Computed values

With PBEsol, we obtain for As substituting for O (6-fold site) in Ba3SrNb2O9 [P-3m1] (1 in 18) (remark: doubtful) a total spin moment per cell of 0.125 μ_B and a largest local magnetic moment (spin contribution) of 0.054 μ_B.

With PET-MAD-S 1.6 (machine-learned potential), we obtain for tetragonal TaRu₂In [#123] (remark: without LO-TO splitting) a highest-frequency Γ mode without LO–TO splitting of 247 cm^-1.

With r2SCAN+D3(BJ), we obtain for a neutral missing S atom (V_S) (site 1 of 5) in trigonal TiPt₄S₁₀ [#164] (45-atom host supercell) a computed largest spacing between adjacent energy levels near the Fermi level of 0.537 eV and a computed energy gap between occupied and unoccupied states of 0.000 eV.

Calculations on the (001) surface of Cs2CaF4 [I4/mmm] (14.7 Å film) with PBEsol yield a γ_surf of 0.14 J/m^2.

With r2SCAN, we obtain for Cd replacing Ag (Cd_Ag) (site 2 of 3) in tetragonal Pt₃Ag₅ [#123] (substitution level 1/20) a unit cell dimension a of 2.827 Å, a lattice parameter c of 16.49 Å, a mean dopant-site bond length (CN = 12) of 2.877 Å and a relative change in volume per atom of 0.340 %.

Calculations on a substitutional Be atom (Be_B) (6-fold site) in α-boron (with 8.33% beryllium) with r2SCAN yield a total spin moment per cell of 0.959 μ_B and a largest local magnetic moment (spin contribution) of 0.247 μ_B.

With PET-OMat-S (machine-learned potential), we obtain for Pt replacing Ir (Pt_Ir) (4-fold site) in orthorhombic La₃Ir₄P₄ [#71] (substitution level 1/12) a substitution energy E_sub of 0.16 eV.

With PBEsol, we obtain for a neutral missing Ga atom (V_Ga) in hexagonal CeGa₂ [#191] (24-atom host supercell) a DOS within ~0.4 eV of EF of 3.429 states/eV per atom, a spin polarization near the Fermi level of 39.15 %, a total spin moment per cell of 3.962 μ_B and a largest local magnetic moment (spin contribution) of 0.491 μ_B.